1. Fe3IrPt2 (space group P4/mmm), 193Ir Mössbauer effect: r2SCAN Ir Mössbauer ΔE_Q 0.60 mm/s, main component V_zz of the EFG tensor at Ir 3.86 ×10²¹ V/m², EFG asymmetry parameter η at the Ir site 0.00
2. Yb3Si5 on AlAs(001): r2SCAN specific interface energy γ_i -0.14 J/m²
3. Fe5Ni5Ir2 (space group C2/m): r²SCAN + spin-orbit coupling Ir orbital moment for magnetization along [0.35 0 1] 0.063 μ_B, Ir orbital moment for magnetization along the b axis 0.075 μ_B
4. TlDySe2 (space group R-3m), interstitial Se: DD-RSH-CAM (remark: further charges may be stable; 4f levels left out) (0/-2) CTL above the VBM 0.85 eV, (0/-2) CTL below the CBM 0.99 eV
5. Ra2AmTaO6 (space group R-3): r2SCAN formation energy relative to the convex hull 0.0 meV per atom, cohesive energy 6.22 eV atom⁻¹, mass per unit volume 9.93 g/cc, heat of formation with spin-orbit effects included -3.218 eV atom⁻¹
6. V6Mo5Pt (space group Immm): r2SCAN main component V_zz of the EFG tensor at Pt 3.86 ×10²¹ V/m², EFG asymmetry parameter η at the Pt site 0.28
7. Pd2VAl (space group P4/mmm): r²SCAN + spin-orbit coupling MCA constant 0.14 MJ/m³, magnetic anisotropy ΔE 0.052 meV per magnetic atom
8. CsCu2I3 (space group Cmcm), structure relaxed with r2SCAN+rVV10: G0W0 and the Bethe-Salpeter equation, for the lowest exciton, which may be dark or indirect theoretical optical (excitonic) gap 3.47 eV
9. calcium indate (space group Fd-3m), oxygen interstitial: r²SCAN with HSE06 band edges (+2/+1) CTL above the VBM 0.20 eV
10. FePd2Pt (space group P21/m): r2SCAN main component V_zz of the EFG tensor at Pt 4.14 ×10²¹ V/m², EFG asymmetry parameter η at the Pt site 0.82
11. rock-salt strontium oxide, gadolinium incorporated on the strontium sublattice, defect formation energy minimized over growth conditions: r²SCAN with HSE06 band edges (remark: further charges may be stable) formation energy with the Fermi level at midgap -1.60 eV
12. CrMn2Pt (space group P4/mmm): r²SCAN + spin-orbit coupling μ_orb of Mn (spins ∥ c) 0.020 μ_B, μ_orb of Pt (spins ∥ c) 0.057 μ_B, orbital magnetic moment of manganese with spins along the a axis 0.020 μ_B, orbital magnetic moment of platinum with spins along the a axis 0.034 μ_B